When the (010) surface of α-ZrSi in Pnma (5.7 Å film) is calculated with PW91, the theoretical Eg is 0.0 eV. Experimentally, bulk ZrSi (B27, Pnma) has a band gap of 0 eV (metallic, no gap).